## CuF3 (copper(III) fluoride) in C2/m
r2SCAN+D3(BJ) results
magnetic moment: 0.50 μB/atom

## SrGaTaO5 in C2/c, ε_[010] = +0.75%, uniaxial
PET-OMat-S (machine-learned potential) results
energy relative to the unstrained cell: 0.472 meV/atom
uniaxial stress, positive in tension: 1.439 GPa

## ThCuPO in P4/nmm, +2% biaxial (110) strain at constant perpendicular cell length
GAM results
density of states within about 0.2 eV of the Fermi level: 0.059 states/eV per atom
energy relative to the unstrained cell: 8.998 meV/atom
mean in-plane stress, positive in tension: 4.997 GPa

## Ti5Rh4Al in P4/mmm
PET-OMat-S (machine-learned potential) results
elastic constant C11: 158.1 GPa
elastic constant C12: 201.3 GPa
elastic constant C13: 120.5 GPa
elastic constant C33: 240.1 GPa
elastic constant C44: 48.19 GPa

## Ta2W2Ir in I4/mmm
DFT-HSE06 results
bulk modulus: 290 GPa

## Sc2Ni2Zn in Immm
EV93 results
density of states within about 0.2 eV of the Fermi level: 0.644 states/eV per atom

## L10 RhMn
DFT-PBEsol results
transverse speed of sound in a polycrystal: 3.626 km/s
elastic Debye temperature: 513.1 K

## InSc3N4 in R3m, +1.2% biaxial strain in the (0001) plane
DFT-PBEsol results
computed smallest direct gap: 1.804 eV

## BiPbF7 in P-1
r2SCAN+rVV10 results
hole mass (harmonic mean over directions): 2.249 m_e

## LaCr4Se8 in R-3m, spin polarization neglected
LAK results
remark: doubtful: it includes the strain energy of another functional's geometry
energy relative to the ferromagnetic start: 2247 meV per Cr atom

## CoPd5 in Cmmm
MEAM (force field) results
volume: 14.0 Å³/atom

## Al2B5N4P3 in R3m
r2SCAN+rVV10 results
formation energy: -0.51 eV/atom